Calculated properties

clean RuAl(110), N atom (bonded to 2 N, and to Ru of the surface) of intact adsorbed benzotriazole, areal coverage of 1.00 per square nanometer | RPBE ΔSCF on r²SCAN+rVV10 geometries (remark: not checked against measurements) | core-level N 1s binding-energy shift (relative to N bonded to 2 N in gaseous benzotriazole, after adding the adsorbate-free surface's work function): -1.84 eV
an extra K atom in amorphous Ti42C17N41, relaxed from the largest voids, mean over sites | DFT-r2SCAN (remark: a learned potential made the glass) | Bader charge of K (at the easiest hop's saddle): 0.70 e | Bader volume of K (at the easiest hop's saddle): 14.8 Å³ | magnetic moment of K (at the easiest hop's saddle): 0.0 μB | distance from K to its nearest atom (at the easiest hop's saddle): 2.37 Å
gas-phase dissociative electron attachment e⁻ + Al(C5Me5)Me → AlMe + C5Me5⁻ | B2GP-PLYP-D3(BJ)//ωB97X-D3(BJ) (remark: not checked against measurements) | thermochemical threshold energy at 0 K: 0.61 eV
gas-phase reaction Ga(iPr-amd)3 → Ga(iPr-amd)2 + iPr-amd, iPr-amd: N,N'-diisopropylacetamidinato | r²SCAN-D4//PBE0-D3(BJ) (remark: not checked against measurements) | bond dissociation enthalpy at 298 K: 330.9 kJ/mol
reaction AlH2(Cp)* → AlH(Cp)* + H* on Al/Ni-terminated NiAl(110) | harmonic transition-state theory on optB88-vdW//rev-vdW-DF2 (remark: the same calculation in rev-vdW-DF2 missed its lab check on barriers; no saddle, as the path falls straight to the products) | log10 of the forward rate constant in s⁻¹ (200 °C): 11.5 | log10 of the forward rate constant in s⁻¹ (300 °C): 11.6 | log10 of the forward rate constant in s⁻¹ (400 °C): 11.6 | log10 of the backward rate constant in s⁻¹ (300 °C, per site at unit coverages): 10.8 | log10 of the reaction probability per collision from the gas (300 °C): 0.0
single gas-phase pair of neutral Ge and Os atoms, zero of energy at infinitely separated atoms, lowest electronic state obtained | scalar-relativistic LDA (remark: not checked against measurements) | interaction energy (0.8 Å apart): 477.5 eV | interaction energy (0.9 Å apart): 288.3 eV
gas-phase dissociation GeHMeCl2 → GeHCl2 + CH3 | PBE0-D3(BJ)//ωB97X-D3(BJ) (remark: not checked against measurements) | bond dissociation energy at 0 K: 3.28 eV
single gas-phase pair of neutral Te and Lu atoms, lowest-lying state found, rV(r)/(Z_1Z_2) in atomic units | scalar-relativistic r²SCAN (remark: not checked against measurements) | screening function (1.5 Å apart): 0.00103 | screening function (1.6 Å apart): 0.000734 | screening function (1.8 Å apart): 0.000310 | screening function (2 Å apart): 5.7e-05 | screening function (2.2 Å apart): -9e-05 | screening function (2.4 Å apart): -0.000168
(001) face of bare monoclinic HfO2, ordered monolayer of the amine C12H27N (R-NH2 → RNH2*, R = dodecyl) | BEEF-vdW on rev-vdW-DF2 geometries (remark: this kind of calculation missed its lab check; at one density or more, includes a rearrangement of the surface) | packing density with the lowest energy per molecule (out of 2.53 and 3.79): 2.53 molecules/nm²
3-atom copper cluster adsorbed on the hydrogen-passivated 4H-SiC(0001) surface (one H per outermost Si), unreacted adsorbed state | rev-vdW-DF2 (remark: the same calculation in r2SCAN+rVV10 missed its lab check; rests on an intact structure that is metastable against reacting with the surface) | energy of the heaped or upright form less the flat-lying form: -0.55 eV
gas-phase dissociation Nb(NtBu)Cl3 → NbCl3 + NtBu | PBE0-D3(BJ)//ωB97X-D3(BJ) (remark: not checked against measurements) | bond dissociation energy at 0 K: 5.49 eV
rebonded SB steps on clean Si(001)-(2×1), reaction PH3(g) → PH2* + H* (dissociative adsorption) at the two atoms of the upper terrace's last dimer (bare Si and bare Si), surface supercell of 4.73 nm² | transition-state theory on rev-vdW-DF2//r²SCAN+rVV10 (remark: r2SCAN+rVV10 missed its lab check on barriers; a bare dimer is flat rather than buckled in some state; the steps were kept buckled, though a level form with spins is lower in some methods) | log10 of the rate of crossing the barrier in s⁻¹ (from the gas at 1 Torr, per free site, 400 °C): 4.5 | log10 of the rate of crossing the barrier in s⁻¹ (from the gas at 1 Torr, per free site, 600 °C): 4.0 | log10 of the rate of crossing the barrier in s⁻¹ (from the gas at 1 Torr, per free site, 800 °C): 3.8 | log10 of the rate of crossing the barrier in s⁻¹ (from the gas at 1 Torr, per free site, 1000 °C): 3.6 | log10 of the rate constant of crossing the barrier in s⁻¹ (from the adsorbed state, 400 °C): 7.1 | log10 of the rate constant of crossing the barrier in s⁻¹ (from the adsorbed state, 600 °C): 8.3
Zr-substituted perovskite SrTiO3 (1 Zr on Ti sites per 4 formula units), coherently strained (001) film, biaxial ε_∥ = +2%, P1 symmetry | r²SCAN+rVV10 (remark: not checked against measurements; for one orientation of the dopants) | mean bond length of Sr: 2.749 Å | shortest bond of Sr: 2.576 Å | effective coordination number of Sr: 10.3 | largest displacement of Sr from its ideal site: 0.17 Å | mean bond length of Zr: 2.076 Å | shortest bond of Zr: 2.048 Å
AlN(0001), with NH2 on three in four of the top Al atoms and NH3 on the rest, etch step *Al + *NH2 + HF(g) + NH3(g) → *Al-F + NH3(g) + NH3(g) (HF turning NH2 into NH3, with NH3 as the proton's relay), 1.00 nm² cell | HSE06-D3(BJ)//r²SCAN+rVV10 (remark: not checked against measurements; the polar slab has an unscreened field) | co-adsorption energy of both molecules before reaction (negative if bound): -1.05 eV | reaction energy (from the separated reactants to the separated products): -1.55 eV | reaction energy (from the separated reactants to the adsorbed products, before desorption): 0.35 eV
pristine rutile TiO2(110) after substitution of 2 Br for each of 0.9 O/nm², cell area 1.15 nm² | r²SCAN+rVV10 (remark: a rebuilt layer, which a real surface needn't reach; sensitive to the slab's thickness) | highest occupied level of the slab's upper half (relative to vacuum): -7.82 eV | lowest unoccupied level of the slab's upper half (relative to vacuum): -5.60 eV
ZrF4 in the amorphous phase, reaction Zr(acac)* + 3 F* → Zr vacancy + ZrF3(acac)(g) at a top Zr atom (originally bonded to 6 F), cell area 1.39 nm² | r²SCAN+rVV10 (remark: not checked against measurements; one site of one small amorphous model) | desorption energy of the etch product: 3.47 eV